{"compound": "CuIr2", "space_group": "P-3m1, trigonal", "method": "r2SCAN meta-GGA", "volume-normalized absorption cross section of a small nanosphere in water (400–700 nm) [μm²/μm³]": 10, "volume-normalized absorption cross section of a small nanosphere in water (700–1350 nm) [μm²/μm³]": 2.0}
{"compound": "Cu4MgY3", "space_group": "R-3m, rhombohedral", "method": "r2SCAN meta-GGA", "volume-normalized absorption cross section of a small nanosphere in water (400–700 nm) [μm²/μm³]": 29, "volume-normalized absorption cross section of a small nanosphere in water (700–1350 nm) [μm²/μm³]": 6.6}